First-principles data

| Crystal | Space group | Theory | Result |
|---|---|---|---|
| Ba2Mg2B2TeO10 | Cmce | DFT (r2SCAN) | C11 159 GPa; C12 50.8 GPa; C13 60.7 GPa; C22 231 GPa; C23 95.5 GPa; C33 228 GPa |
| Gd3Ni2 | C2/m | DFT (r2SCAN) | C11 92.1 GPa; C12 46.8 GPa; C13 36.4 GPa; C22 86.9 GPa; C23 41.3 GPa; C33 88.8 GPa |
| europium oxysulfate (Eu2O2(SO4)) | C2/c | DFT (r2SCAN) | C46 -2.9 GPa |
| Hf2ZrCo3 | P4/mmm | DFT (r2SCAN) | C11 254 GPa; C12 90.1 GPa; C13 89.8 GPa; C33 255 GPa; C44 75.6 GPa; C66 76.6 GPa |
| inverse spinel nickel gallium oxide | Imma | r²SCAN+U | C44 48.4 GPa; C55 107 GPa; C66 47.5 GPa |
| CaLaCuTe2Se | Cmcm | r²SCAN+rVV10 | C11 91.1 GPa; C12 33.9 GPa; C13 24.0 GPa; C22 75.6 GPa; C23 34.8 GPa; C33 80.1 GPa |
| TiRh4Zn2Ga | P4/mmm | DFT (r2SCAN) | C11 342 GPa; C12 126 GPa; C13 162 GPa; C33 309 GPa; C44 105 GPa; C66 86.0 GPa |
| FePd3Al4 | P4/mmm | DFT (r2SCAN) | C11 219 GPa; C12 113 GPa; C13 137 GPa; C33 215 GPa; C44 101 GPa; C66 103 GPa |
| Ba4SrInAl5 | P-6m2 | DFT (r2SCAN) | C11 51.5 GPa; C12 8.4 GPa; C13 21.3 GPa; C33 57.4 GPa; C44 13.8 GPa |
| Y9In3C2 | P-3m1 | DFT (r2SCAN) | C11 138 GPa; C12 31.6 GPa; C13 29.6 GPa; C33 140 GPa; C44 49.0 GPa; C14 -4.1 GPa |
| Y8NiZn2 | C2/m | DFT (r2SCAN) | C11 78.6 GPa; C12 36.7 GPa; C13 40.6 GPa; C22 83.1 GPa; C23 34.8 GPa; C33 79.9 GPa |
| YZrCu | Cmcm | DFT (r2SCAN) | C11 124 GPa; C12 48.2 GPa; C13 57.9 GPa; C22 143 GPa; C23 48.4 GPa; C33 139 GPa |